First-principles data

Compound; Symmetry; Case; Theory; Remark; Result
beta-silicon carbide; -; boron-aluminum pair (B(C)–Al(Si)), in its lowest form at each charge; hybrid DFT (HSE06); not checked against measurements; "P_min (q = 0), lowest principal value of the elastic dipole tensor P_ij (P > 0 for expansion) 2.5 eV; intermediate principal elastic dipole component, charge 0 (sign convention: positive = expansive) 16.9 eV; largest principal value of the elastic dipole tensor in charge state 0 (positive for lattice expansion) 16.9 eV"
titanium monocarbide; No. 225; brittle cleavage parallel to the (211) crystallographic plane, a cut that shares one atomic plane's atoms between the two sides, with C outermost on one side and Ti on the other; DFT (r2SCAN); this cut was chosen for its relaxed work, and a flat one may break fewer bonds; number of broken bonds per unit area 34.9 per nm²
amorphous indium gallium zinc oxide with an atomic ratio of In:Ga:Zn = 2:1:2; -; "In atom (bonded to 6 O; 2.61 Å from the defect) at interstitial H (charge -1; as a hydroxyl; nearest metals Zn at 2.6 Å, In at 2.6 Å, In at 2.9 Å, In at 2.9 Å and In at 3.0 Å)"; HSE06 on r²SCAN geometries; "such values missed their lab check, which had only other elements; a learned potential made the glass; it may ionize in a larger cell; metals trap two of the electrons, and in HSE06 such forms are almost never as stable as charge +1"; C_Q (e²qQ/h) of ¹¹⁵In -96 MHz
pristine cobalt (0001) substrate; -; "surface Co atom (bonded to 9 Co, and to N of the adsorbate; 0.2 Å above the adsorbate-free surface's top heavy atom) beside intact adsorbed NH3, coverage 1.19 per nm²"; RPBE ΔSCF on r²SCAN+rVV10 geometries; about the mean of a spin-split line; XPS chemical shift of Co 2p3/2 from the substrate component -0.10 eV